Calculated properties

TiSi₂ [No. 70], C54 structure, b < a < c, uniaxial strain perpendicular to (010), in-plane lattice parameters fixed by r2SCAN meta-GGA → lowest phonon frequency (over a small supercell's wavevectors without the translations, negative if imaginary, at 12% tensile strain) 2.57 THz, lowest phonon frequency (over a small supercell's wavevectors without the translations, negative if imaginary, at 15% tensile strain) 1.03 THz
ZrN [No. 225], uniaxial deformation normal to the (111) planes, Poisson effect suppressed by r2SCAN meta-GGA → lowest phonon frequency (over a small supercell's wavevectors without the translations, negative if imaginary, at 15% tensile strain) 1.14 THz
AlP [F-43m], in shear on (111) along [11-2], other stresses relaxed by r2SCAN meta-GGA → lowest phonon frequency (over a small supercell's wavevectors without the translations, negative if imaginary, at 35% shear strain) 3.25 THz
CaO [Fm-3m], in tension along [110], other stresses relaxed by r2SCAN meta-GGA (remark: past the first instability in r2SCAN) → lowest phonon frequency (over a small supercell's wavevectors without the translations, negative if imaginary, at 17.5% tensile strain) -3.16 THz, lowest phonon frequency (over a small supercell's wavevectors without the translations, negative if imaginary, at 20% tensile strain) -4.40 THz, lowest phonon frequency (over a small supercell's wavevectors without the translations, negative if imaginary, at 22.5% tensile strain) -5.29 THz
AlAs [No. 216], pure shear stress on the (001) plane in the [100] direction by r2SCAN meta-GGA → lowest phonon frequency (over a small supercell's wavevectors without the translations, negative if imaginary, at 31.5% shear strain) 2.05 THz
AlSb [F-43m], in shear on (111) along [11-2], other stresses relaxed by r2SCAN meta-GGA → lowest phonon frequency (over a small supercell's wavevectors without the translations, negative if imaginary, at 28% shear strain) 1.58 THz
TaC [No. 225], pure shear stress on the (110) plane in the [11̄0] direction by r2SCAN meta-GGA → lowest phonon frequency (over a small supercell's wavevectors without the translations, negative if imaginary, at 7% shear strain) 0.84 THz
IrO2 [P42/mnm], rutile-type structure, in shear on (110) along [001], other stresses relaxed by r2SCAN meta-GGA → lowest phonon frequency (over a small supercell's wavevectors without the translations, negative if imaginary, at 21% shear strain) 2.66 THz, lowest phonon frequency (over a small supercell's wavevectors without the translations, negative if imaginary, at 28% shear strain) 2.51 THz
AlN [No. 216], pure shear stress on the (111) plane in the [1̄1̄2] direction by r2SCAN meta-GGA (remark: past the first instability in r2SCAN) → lowest phonon frequency (over a small supercell's wavevectors without the translations, negative if imaginary, at 21% shear strain) 5.11 THz, lowest phonon frequency (over a small supercell's wavevectors without the translations, negative if imaginary, at 31.5% shear strain) 2.72 THz
CdS [No. 216], under uniaxial tension along [110], all other stress components relaxed by r2SCAN meta-GGA → lowest phonon frequency (over a small supercell's wavevectors without the translations, negative if imaginary, at 15% tensile strain) 1.19 THz
TaKO₃ [No. 221], cubic perovskite-type, shear loading on the (001)[110] system, other σ_ij = 0 by r2SCAN meta-GGA (remark: past the first instability in r2SCAN) → lowest phonon frequency (over a small supercell's wavevectors without the translations, negative if imaginary, at 7% shear strain) -2.07 THz, lowest phonon frequency (over a small supercell's wavevectors without the translations, negative if imaginary, at 14% shear strain) -4.72 THz, lowest phonon frequency (over a small supercell's wavevectors without the translations, negative if imaginary, at 24.5% shear strain) -9.61 THz, lowest phonon frequency (over a small supercell's wavevectors without the translations, negative if imaginary, at 38.5% shear strain) -15.59 THz
SiO₂ [No. 92], low-cristobalite structure, pulled along [001], all other stress components zero by r2SCAN meta-GGA (remark: past the first instability in r2SCAN) → lowest phonon frequency (over a small supercell's wavevectors without the translations, negative if imaginary, at 10% tensile strain) -2.04 THz, lowest phonon frequency (over a small supercell's wavevectors without the translations, negative if imaginary, at 12.5% tensile strain) -2.43 THz, lowest phonon frequency (over a small supercell's wavevectors without the translations, negative if imaginary, at 15% tensile strain) -2.61 THz, lowest phonon frequency (over a small supercell's wavevectors without the translations, negative if imaginary, at 17.5% tensile strain) -2.58 THz, lowest phonon frequency (over a small supercell's wavevectors without the translations, negative if imaginary, at 30% tensile strain) -2.98 THz, lowest phonon frequency (over a small supercell's wavevectors without the translations, negative if imaginary, at 50% tensile strain) -4.22 THz